amorphous Si36.8O42.3N20.9 by r2SCAN meta-GGA (remark: a learned potential made the glass) => ΔE_form -2.193 eV atom⁻¹
amorphous germanium-selenium-sulfur (26 at.% Ge, 55.5 at.% Se and 18.5 at.% S) by r2SCAN+D3 (remark: a learned potential made the glass) => ΔE_form -0.160 eV atom⁻¹
amorphous Ta-doped SiO2 (11 cation % Ta) by r2SCAN meta-GGA (remark: a learned potential made the glass) => ΔE_form -2.924 eV atom⁻¹
amorphous Si-Al-Sr-O (cation ratio Si:Al:Sr = 67:22:11) by r2SCAN meta-GGA (remark: a learned potential made the glass) => ΔE_form -3.011 eV atom⁻¹
amorphous Si16.6Mg15Ta7.9O46N14.5 by r2SCAN meta-GGA (remark: a learned potential made the glass) => ΔE_form -2.436 eV atom⁻¹
amorphous Si24.9Al9.2Y2.6O55.1N8.2 by r2SCAN meta-GGA (remark: a learned potential made the glass) => ΔE_form -2.714 eV atom⁻¹
amorphous Si-Ta-O (cation ratio Si:Ta = 72:28) by r2SCAN meta-GGA (remark: a learned potential made the glass) => ΔE_form -2.916 eV atom⁻¹
amorphous germanium-silicon-arsenic-tellurium (17 at.% Ge, 15 at.% Si, 10 at.% As and 58 at.% Te) by r2SCAN+D3 (remark: a learned potential made the glass) => ΔE_form 0.0470 eV atom⁻¹
amorphous Si35.1Al1.8O43.5N19.6 by r2SCAN meta-GGA (remark: a learned potential made the glass) => ΔE_form -2.239 eV atom⁻¹
amorphous Ge31Te56.6Se12.4 by r2SCAN+D3 (remark: a learned potential made the glass) => ΔE_form 0.00902 eV atom⁻¹
amorphous silicon-arsenic-tellurium-selenium (8 at.% Si, 7 at.% As, 8.5 at.% Te and 76.5 at.% Se) by r2SCAN+D3 (remark: a learned potential made the glass) => ΔE_form -0.0487 eV atom⁻¹
amorphous Si72Al28 oxynitride with 33% N by r2SCAN meta-GGA (remark: a learned potential made the glass) => ΔE_form -2.245 eV atom⁻¹
amorphous Si38Al32Mg30 oxide by r2SCAN meta-GGA (remark: a learned potential made the glass) => ΔE_form -2.991 eV atom⁻¹
amorphous germanium-silicon-antimony-selenium-sulfur (22 at.% Ge, 7 at.% Si, 5 at.% Sb, 13.2 at.% Se and 52.8 at.% S) by r2SCAN+D3 (remark: a learned potential made the glass) => ΔE_form -0.326 eV atom⁻¹
amorphous arsenic-selenium-sulfur (40 at.% As, 10.2 at.% Se and 49.8 at.% S) by r2SCAN+D3 (remark: a learned potential made the glass) => ΔE_form -0.0588 eV atom⁻¹
amorphous Al68Si20Sc12 oxide by r2SCAN meta-GGA (remark: a learned potential made the glass) => ΔE_form -3.138 eV atom⁻¹
amorphous Ge36Se64 by r2SCAN+D3 (remark: a learned potential made the glass) => ΔE_form -0.183 eV atom⁻¹
amorphous germanium-antimony-tellurium-selenium (14 at.% Ge, 19 at.% Sb, 28.1 at.% Te and 38.9 at.% Se) by r2SCAN+D3 (remark: a learned potential made the glass) => ΔE_form -0.101 eV atom⁻¹
amorphous germanium-silicon-arsenic-tellurium-selenium (18 at.% Ge, 10 at.% Si, 9 at.% As, 51.7 at.% Te and 11.3 at.% Se) by r2SCAN+D3 (remark: a learned potential made the glass) => ΔE_form 0.000977 eV atom⁻¹
amorphous gallium-arsenic-selenium-sulfur (6 at.% Ga, 17 at.% As, 64.7 at.% Se and 12.3 at.% S) by r2SCAN+D3 (remark: a learned potential made the glass) => ΔE_form -0.0564 eV atom⁻¹
amorphous gallium-germanium-arsenic-tellurium-selenium (6 at.% Ga, 10 at.% Ge, 6 at.% As, 8.6 at.% Te and 69.4 at.% Se) by r2SCAN+D3 (remark: a learned potential made the glass) => ΔE_form -0.111 eV atom⁻¹
amorphous Ge30Ga8Se44S18 by r2SCAN+D3 (remark: a learned potential made the glass) => ΔE_form -0.290 eV atom⁻¹
amorphous Si-Ta-Al-O (cation ratio Si:Ta:Al = 61:34:5) by r2SCAN meta-GGA (remark: a learned potential made the glass) => ΔE_form -2.922 eV atom⁻¹
amorphous Al-La-Si-O (cation ratio Al:La:Si = 55:31:14) by r2SCAN meta-GGA (remark: a learned potential made the glass) => ΔE_form -3.318 eV atom⁻¹